Calculated properties

At the PBEsol on HSE06 geometries level, a defect pair of a gallium self-interstitial and a cadmium-on-gallium substitution in wurtzite GaN (charge +1, spin 1/2, about Cs symmetry, nucleus: Ga with 3 N at 1.93 to 2.02 Å, 1 Cd at 2.43 Å and 5 Ga at 2.46 to 2.60 Å, part of the defect and with the most spin) (remark: this charge is never the stable one) shows a quadrupole coupling eQVzz/h of ⁶⁹Ga of -17.8 MHz and a net spin on the atom (in its Voronoi cell) of 0.268 electrons.

At the DD-PBE0 on HSE06 geometries level, a defect pair of a nitrogen-on-oxygen substitution and a germanium-on-gallium substitution in β-Ga$_{2}$O$_{3}$ (charge +1, spin 1/2, on the Ga site with 4 O at a mean 1.84 Å and the O site with 3 Ga at a mean 1.87 Å, about C1 symmetry, nucleus: Ga with 4 O at 1.83 to 1.86 Å, 3.42 Å from the atom with the most spin) (remark: the sign means little, as η is near 1) shows a quadrupole coupling eQVzz/h of ⁶⁹Ga of -16.4 MHz.